Calculated properties

compound, space group, case, theory, remark, "distance from the P atom to its nearest neighbour, Se (charge +3) [Å]", "distance from the P atom to its nearest neighbour, Se (charge +1) [Å]", "distance from the P atom to its nearest neighbour, Se (charge 0) [Å]", "distance from the P atom to its nearest neighbour, Se (charge -1) [Å]"
wurtzite CdSe, P63mc, interstitial P, r²SCAN+rVV10, this charge state isn't settled, 2.34, 2.33, 2.21, 2.27